DFT results

With DFT (r2SCAN), we obtain for rhombohedral Ba3Lu4O9 (space group No. 146) a mean linear CTE at 300 K of 9.1 10⁻⁶/K, a mean α_L (300–1000 K) of 10.1 10⁻⁶/K, a fully quasi-harmonic thermal expansion coefficient at 300 K of 9.6 10⁻⁶/K, a thermodynamic Gruneisen parameter (300 K) of 1.47, a (∂P/∂T)_V at 300 K of 3.2 MPa/K and a zero-point volume expansion of 0.55 % of volume. Calculations on rhombohedral Pt2Te3 (space group No. 166) with r²SCAN+rVV10 yield a mean linear CTE at 300 K of 10.3 10⁻⁶/K, a fully quasi-harmonic thermal expansion coefficient at 300 K of 11.5 10⁻⁶/K, a thermal expansivity due to electrons of 0.2 10⁻⁶/K, a thermodynamic Gruneisen parameter (300 K) of 0.91, a (∂P/∂T)_V at 300 K of 1.5 MPa/K and a zero-point volume expansion of 0.23 % of volume. Calculations on monoclinic Mg2Ge3O8 (space group No. 12) with DFT (r2SCAN) yield a mean linear CTE at 300 K of 6.4 10⁻⁶/K, a mean α_L (300–1000 K) of 8.1 10⁻⁶/K, a fully quasi-harmonic thermal expansion coefficient at 300 K of 6.5 10⁻⁶/K, a thermodynamic Gruneisen parameter (300 K) of 1.04, a (∂P/∂T)_V at 300 K of 2.9 MPa/K and a zero-point volume expansion of 0.84 % of volume.